DFT results

polar orthorhombic (Pca21) Hf0.5Zr0.5O2 with Ga on 6.25% of the cation sites and compensating vacancies on 1.56% of the O sites (clamped to the polar phase's (001) plane at +3% biaxial strain, in its own lowest orientation, one quasi-random Hf15Zr15Ga2O63 cell) was studied in r2SCAN+rVV10, where its effective coordination of Ga atoms equals 4.9, its average bond length of Ga equals 1.968 Å, its effective coordination of Hf atoms equals 6.3, its average bond length of Hf equals 2.128 Å, its effective coordination of Zr atoms equals 6.3 and its average bond length of Zr equals 2.142 Å.